Computed values

DFT-PBE run on orthorhombic K2S3 (space group Cmc2_1) finished: D_calc = 2.03 g/cc, cohesive energy (E_coh) = 2.99 eV atom⁻¹; vs experimental value: density 2.146 g/cm³ (X-ray density)
r²SCAN+rVV10 run on orthorhombic As3CsFeMn3 (space group Pmm2) finished: D_calc = 5.37 g/cc, decomposition energy ΔE_d (compound minus competing phases) = 27 meV per atom, cohesive energy (E_coh) = 3.64 eV atom⁻¹, N(E_F) = 0.08 per eV per atom
hybrid DFT (HSE06) run on monoclinic AsOsTe (space group P2_1/c) finished: calculated band gap = 0.96 eV
DFT-PBE run on defect chalcopyrite CdIn2Te4 finished: D_calc = 5.43 g/cc, decomposition energy ΔE_d (compound minus competing phases) = -18 meV per atom, cohesive energy (E_coh) = 2.53 eV atom⁻¹; vs experimental value: density 5.9 g/cm³ (defect chalcopyrite)